magnesium polonide (MgPo) (#216) was studied in r2SCAN shifted to the HSE06 gap + spin-orbit coupling, where its long-wavelength limit of the optical refractive index n∞ equals 2.58, its ion-clamped dielectric constant equals 6.68, its n at 589 nm equals 2.82, its direct optical absorption onset E_onset at 1 μm⁻¹ equals 1.23 eV, its theoretical E_onset − Eg equals 0.07 eV and its direct optical absorption onset E_onset at 10 μm⁻¹ equals 2.78 eV.
Within r2SCAN+rVV10 shifted to the HSE06 gap, Al2TeSeCl2 (Cm) is found to have a long-wavelength limit of the optical refractive index n∞ of 2.08, an ion-clamped dielectric constant of 4.32, a n at 589 nm of 2.16, a zero-frequency electronic birefringence Δn(0) of 0.160, a Δn at 589 nm of 0.209 and a Vd of 18.
BiScBr6 (#5) was studied in r2SCAN+rVV10 shifted to the HSE06 gap, where its long-wavelength limit of the optical refractive index n∞ equals 2.11, its ion-clamped dielectric constant equals 4.45, its n at 589 nm equals 2.20, its zero-frequency electronic birefringence Δn(0) equals 0.084, its Δn at 589 nm equals 0.103 and its Vd equals 16.
Within r2SCAN+U shifted to the HSE06 gap, NaVO(AsO4) (#14) is found to have a long-wavelength limit of the optical refractive index n∞ of 1.89, an ion-clamped dielectric constant of 3.59, a n at 589 nm of 1.94, a zero-frequency electronic birefringence Δn(0) of 0.219, a Δn at 589 nm of 0.243 and a Vd of 29.